{"compound": "BaPtP (barium platinum phosphide)", "space_group": "P213", "system": "Sr incorporated on the Ba sublattice, 1 out of 8", "method": "r²SCAN", "density of states within about 0.4 eV of the Fermi level [states/eV per atom]": 0.372}
{"compound": "SiGe", "space_group": "R-3m", "system": "(0001)-oriented surface, slab thickness 19.2 Å, H-passivated", "method": "LDA", "electron affinity [eV]": 3.9}
{"compound": "Cd2SbTaAs4", "space_group": "Pmm2", "system": "S incorporated on the As sublattice (next to 2 Cd and 2 Sb), 1 out of 16", "method": "GGA-PBEsol", "substitution energy [eV]": -0.6}
{"compound": "wurtzite indium(III) phosphide", "space_group": "P63mc", "system": "Cd incorporated on the In sublattice, 1 out of 18", "method": "SevenNet-l3i5 (machine-learned potential)", "substitution energy [eV]": 0.4}
{"compound": "Al4SbPAs2", "space_group": "Pm", "system": "neutral P-on-Sb antisite defect, 32 atoms/cell", "method": "GGA-PBEsol", "mean outward shift of the defect site's first shell of neighbours [Å]": -0.208, "largest shift of a host atom [Å]": 0.214}
{"compound": "AgCd2CCl", "space_group": "Pm", "method": "r2SCANh", "calculated widest gap near the Fermi level [eV]": 1.814, "calculated gap between filled and empty levels [eV]": 1.814}
{"compound": "Al6As2PSb3", "space_group": "P31m", "method": "HSE06@PBE", "calculated widest gap near the Fermi level [eV]": 1.050, "calculated gap between filled and empty levels [eV]": 1.050}
{"compound": "SnGe4SeTe4", "space_group": "Cm", "system": "neutral vacant Te site (site 4 of 4), 30 atoms/cell", "method": "rev-vdW-DF2", "largest shift of a host atom [Å]": 0.659}
{"compound": "stannite Cu2MnSnS4", "space_group": "I-42m", "method": "GGA-PBEsol", "lattice constant a [Å]": 5.415, "lattice constant c [Å]": 10.68, "experiment": "a = 5.506 Å (tetragonal)"}
{"compound": "4H-SnS2", "space_group": "P63mc", "method": "HSE06@PBE", "calculated smallest direct gap [eV]": 2.189, "experiment": "SnS2 (CdI2 type (C6), P-3m1): smallest direct gap 2.88 eV (direct transition, optical absorption)"}
{"compound": "MgCd2ZnS4 (magnesium cadmium zinc sulfide)", "space_group": "Pm", "system": "neutral interstitial S, (001) biaxial strain ε = -1.2% (a {10-10} plane of the underlying hexagonal structure), 32 atoms per cell", "method": "GGA-PBEsol", "largest shift of a host atom [Å]": 1.138}
{"compound": "pyrite-type iridium dioxide", "system": "(110)-oriented surface, 3.4 Å thick", "method": "GGA-PBEsol", "work function [eV]": 5.1}
{"compound": "In4Te3 (tetraindium tritelluride)", "space_group": "R-3m", "system": "neutral vacant In site (next to 3 In and 3 Te), 28 atoms/cell", "method": "RPBE", "density of states within about 0.4 eV of the Fermi level [states/eV per atom]": 0.420}
{"compound": "rock-salt cadmium(II) sulfide", "space_group": "Fm-3m", "system": "P incorporated on the S sublattice, 1 out of 16", "method": "GGA-PBEsol", "lattice constant a [Å]": 5.394, "mean distance from the doped site to its 6 nearest neighbours [Å]": 2.667, "change in volume per atom [%]": 0.173}
{"compound": "Zr3V", "space_group": "Fm-3m", "method": "GGA-PBE", "energy of formation [eV per atom]": 0.2}
{"compound": "Ge2TeSe", "space_group": "Pmc21", "system": "two-dimensional (2D) nanosheet, number of layers: 4", "method": "vdW-DF-cx", "remark": "doubtful", "electron affinity [eV]": 3.7}
{"compound": "TaMo3S6Se2", "space_group": "Pm", "system": "Br substituting for S (site 2 of 6), 1 in 12", "method": "LDA", "remark": "doubtful: it includes the strain energy of another functional's geometry", "substitution energy [eV]": -0.2}
{"compound": "Ag3Sn", "system": "(100) film, about 7 Å thick", "method": "GGA-PBEsol", "lattice constant a [Å]": 5.124, "lattice constant b [Å]": 5.923, "mean distance to the nearest neighbour [Å]": 2.910, "height between the outermost atoms [Å]": 5.006}
{"compound": "MgZnSe2 (magnesium zinc selenide)", "space_group": "R3m", "system": "Al incorporated on the Zn sublattice, 1 out of 7", "method": "r²SCAN", "substitution energy [eV]": 1.2}
{"compound": "MgZnSSe", "space_group": "P3m1", "system": "(11-20)-oriented surface, 10.0 Å thick", "method": "HSE06@PBE", "calculated smallest direct gap [eV]": 3.492}
{"compound": "Ca3BN3", "space_group": "P4/mmm", "system": "(110)-oriented surface, 12.5 Å thick", "method": "GGA-PBEsol", "ionization potential [eV]": 2.7}
{"compound": "intermetallic TiMo", "space_group": "Pm-3m", "system": "Zr incorporated on the Ti sublattice, 1 out of 16", "method": "LDA", "density of states within about 0.4 eV of the Fermi level [states/eV per atom]": 1.498}
{"compound": "spinel LiTi2O4", "space_group": "Fd-3m", "system": "Cl incorporated on the O sublattice, 12.5% Cl substitution", "method": "r²SCAN", "density of states within about 0.4 eV of the Fermi level [states/eV per atom]": 0.476}
{"compound": "C", "space_group": "Fmmm", "system": "neutral C vacancy, 24-atom cell, from the pure elements", "method": "LDA", "remark": "doubtful: it includes the strain energy of another functional's geometry", "defect formation energy [eV]": 8.2, "experiment": "C (graphite, P63/mmc): vacancy formation energy 7 eV (experimental estimate)"}
{"compound": "FeCo2", "space_group": "P-6m2", "system": "(11-20) surface, 4.9 Å film", "method": "GGA-PBEsol", "density of states within about 0.2 eV of the Fermi level [states/eV per atom]": 1.043, "spin polarisation near the Fermi level [%]": -70.04, "largest spin moment on one atom [μB]": 2.842}
{"compound": "In5AlN6 (indium aluminum nitride)", "space_group": "P3m1", "system": "neutral interstitial Al, 36-atom cell, chemical potentials of the pure elements", "method": "GGA-PBEsol", "defect formation energy [eV]": 2.3}
{"compound": "Zn2GeSiN4", "space_group": "Pc", "system": "neutral Ge-on-Zn antisite defect (site 1 of 2), 32 atoms/cell", "method": "PBE0@PBE", "calculated gap between filled and empty levels [eV]": 2.542}
{"compound": "NiAs-type magnesium telluride", "space_group": "P63/mmc", "system": "(10-10)-oriented surface, 18.3 Å thick", "method": "HSEsol", "calculated smallest direct gap [eV]": 2.064, "experiment": "bulk MgTe (zincblende, F-43m): band gap 3.4 eV (direct, low temperature)"}
{"compound": "skippenite (Bi2Se2Te)", "space_group": "R-3m", "system": "sheet, 2 layers", "method": "PBE+D3(BJ)", "cleavage energy [J/m²]": 0.4}
{"compound": "Pd4Al3Ge", "space_group": "R3", "system": "Sn substituting for Ge, 1 in 4", "method": "GGA-PBEsol", "remark": "doubtful", "density of states within about 0.4 eV of the Fermi level [states/eV per atom]": 0.218}
{"compound": "Cd2HgTe3 (cadmium mercury telluride)", "space_group": "I-4m2", "system": "neutral vacant Hg site, 30 atoms/cell", "method": "GGA-PBE", "calculated widest gap near the Fermi level [eV]": 0.367, "calculated gap between filled and empty levels [eV]": 0.000}
{"compound": "GaAlB2N4", "space_group": "P3m1", "system": "(11-20)-oriented surface, 7.2 Å thick", "method": "AM05", "ionization potential [eV]": 5.0}